ZnGeC8O8N12H20Cl4 in P-1 by HSE06+D3 -> E_form -0.68 eV atom⁻¹
orthorhombic Ba8Zn15GeO24 in Fmm2 by r2SCANh -> E_form -2.00 eV atom⁻¹
AgIrS2 in P21/m by DFT (r2SCAN) -> E_form -0.40 eV atom⁻¹
monoclinic Ti2SnO6 in C2/m by r2SCAN+U -> E_form -2.71 eV atom⁻¹
Fe2Pd5 in C2/c by DFT (r2SCAN) -> E_form -0.13 eV atom⁻¹
tetragonal TlCu4Te3 in P4/mmm by DFT (r2SCAN) -> E_form -0.11 eV atom⁻¹
beta-LiGaO2 by r2SCAN+rVV10 -> E_form -2.25 eV atom⁻¹
orthorhombic Dy4Ni3Ge in Pmm2 by DFT (r2SCAN) -> E_form -0.56 eV atom⁻¹
2H delafossite AgCoO2 by r2SCAN+U+rVV10 -> E_form -0.93 eV atom⁻¹
cubic CoCu3Al4 in Im-3m by DFT (r2SCAN) -> E_form -0.28 eV atom⁻¹
monoclinic Zn3Sb2 in C2/m by r2SCAN+rVV10 -> E_form -0.02 eV atom⁻¹ [experiment: Zn3Sb2 (phase not stated): formation enthalpy = -30.5 kJ/mol (298 K)]
monoclinic GaZr6N3 in P2_1/m by DFT (LDA) -> E_form -1.43 eV atom⁻¹